Computed values

We ran PBEsol on an Ir dopant on a Ru site in monoclinic Co2RuHfB (space group P2/m, #10) (substituted fraction x = 1/6) and found that its density of states N(E) averaged over approximately EF ± 0.4 eV is 0.486 states/eV per atom, its electron spin polarization in an energy window around EF is -28.08 %, its total magnetization of the cell is 4.63 Bohr magnetons and its maximum local spin moment is 0.447 Bohr magnetons. We ran r2SCAN on orthorhombic In2Rh4VNb3 (space group Amm2, #38) (remark: doubtful: the average over energy may be far from the value at the Fermi level itself, and can even change the other way) and found that its density of states N(E) averaged over approximately EF ± 0.4 eV is 0.788 states/eV per atom. When an Ag dopant on a Cu site (5-fold site) in orthorhombic Cu2CaAs2 (space group Cmme, #67) (substituted fraction x = 1/12) is calculated with HSE06, the density of states N(E) averaged over approximately EF ± 0.4 eV is 0.199 states/eV per atom. When BaGe6 (space group P21/m) is calculated with PBEsol, the density of states N(E) averaged over approximately EF ± 0.4 eV is 0.313 states/eV per atom. We ran PBEsol on Hf substituting for Ta in TaNbRu6 (space group I4/mmm) (1 in 4) (remark: doubtful: it relaxed to a cell whose proportions differ from the given one's by over 8%) and found that its density of states N(E) averaged over approximately EF ± 0.4 eV is 1.138 states/eV per atom. When neutral antisite Mo on the Se sublattice (site 8 of 8) in monoclinic Mo2WTaSe8 (space group Cm, #8) (supercell of 24 atoms) is calculated with r2SCAN+rVV10, the density of states N(E) averaged over approximately EF ± 0.4 eV is 0.101 states/eV per atom. When an In dopant on a Sn site (site 6 of 7) in rhombohedral Sn7GeSi6 (space group R3m, #160) (substituted fraction x = 1/21) is calculated with r2SCAN, the density of states N(E) averaged over approximately EF ± 0.4 eV is 0.116 states/eV per atom. We ran SOGGA on rhombohedral Ni3IrSc2 (space group R-3m, #166) and found that its density of states N(E) averaged over approximately EF ± 0.4 eV is 0.888 states/eV per atom. When rhombohedral ordered MgW0.5Mo0.5O3 (space group R3, #146) is calculated with v2-sregTM, the density of states N(E) averaged over approximately EF ± 0.4 eV is 0.309 states/eV per atom, the electron spin polarization in an energy window around EF is -79.34 % and the maximum local spin moment is 2.065 Bohr magnetons. When tetragonal NiRhFeMo (space group I-4m2, #119) is calculated with SOGGA11, the density of states N(E) averaged over approximately EF ± 0.4 eV is 0.944 states/eV per atom, the electron spin polarization in an energy window around EF is -19.84 % and the maximum local spin moment is 2.175 Bohr magnetons. When an Au dopant on a Pd site (site 2 of 3) in tetragonal ZnPd4Ba2As3 (space group P-4m2, #115) (substituted fraction x = 1/16) is calculated with optB88-vdW, the density of states N(E) averaged over approximately EF ± 0.4 eV is 0.480 states/eV per atom. When Sn substituting for In (next to 4 In, 4 Mg and 4 Y) in Mg2YIn3 (space group C2/m) (1 in 18) is calculated with HSE06, the density of states N(E) averaged over approximately EF ± 0.4 eV is 0.340 states/eV per atom. When monoclinic Cr5S8 (space group C2/m, #12) is calculated with PBEsol (remark: not the ground state), the density of states N(E) averaged over approximately EF ± 0.4 eV is 0.469 states/eV per atom, the electron spin polarization in an energy window around EF is 40.04 % and the maximum local spin moment is 2.475 Bohr magnetons. We ran r2SCAN on tetragonal Bi2NiZr4 (space group I4/mcm, #140) and found that its density of states N(E) averaged over approximately EF ± 0.4 eV is 0.906 states/eV per atom. We ran rev-vdW-DF2 on ScHfCoZn (space group P4mm) and found that its density of states N(E) averaged over approximately EF ± 0.4 eV is 0.773 states/eV per atom and its electron spin polarization in an energy window around EF is -3.35 %. When tetragonal AlCuBaSi2 (space group I-4m2, #119) is calculated with optB88-vdW, the density of states N(E) averaged over approximately EF ± 0.4 eV is 0.249 states/eV per atom. We ran PBEsol on a Zn dopant on a Pd site (next to 4 Hf and 8 Pd) in tetragonal AlPd6Hf (space group P4/mmm, #123) (substituted fraction x = 1/24) and found that its density of states N(E) averaged over approximately EF ± 0.4 eV is 0.237 states/eV per atom. We ran rev-vdW-DF2 on neutral N at an interstitial site in cubic Cu4PdSb (space group F-43m, #216) (supercell of 24 atoms) and found that its density of states N(E) averaged over approximately EF ± 0.4 eV is 0.326 states/eV per atom. We ran LDA on a Mo dopant on a Fe site in monoclinic AlCo2FeC (space group P2/m, #10) (substituted fraction x = 1/6) and found that its density of states N(E) averaged over approximately EF ± 0.4 eV is 1.009 states/eV per atom, its electron spin polarization in an energy window around EF is -18.11 %, its total magnetization of the cell is 5.849 Bohr magnetons and its maximum local spin moment is 0.490 Bohr magnetons. When tetragonal CSi3 (space group P-4m2, #115) is calculated with LDA, the density of states N(E) averaged over approximately EF ± 0.4 eV is 0.089 states/eV per atom. When monoclinic Al2In4N5As (space group Cm, #8) is calculated with r2SCAN-L, the density of states N(E) averaged over approximately EF ± 0.4 eV is 0.067 states/eV per atom. We ran LDA on tetragonal Zr2SiAsTe2 (space group P-4m2, #115) and found that its density of states N(E) averaged over approximately EF ± 0.4 eV is 0.293 states/eV per atom. When a neutral vacant Ge site (next to 2 Ni, 4 Pt and 2 Ru) in orthorhombic NiPt4RuGe4 (space group Amm2, #38) (supercell of 30 atoms) is calculated with r2SCAN, the density of states N(E) averaged over approximately EF ± 0.4 eV is 0.434 states/eV per atom. When a Ga dopant on a Co site (site 5 of 5) in trigonal Co5Rh2Ru3 (space group P3m1, #156) (Ga doping level: 20%) is calculated with r2SCAN, the density of states N(E) averaged over approximately EF ± 0.4 eV is 1.027 states/eV per atom, the electron spin polarization in an energy window around EF is -12.53 %, the total magnetization of the cell is 7.135 Bohr magnetons and the maximum local spin moment is 2.004 Bohr magnetons.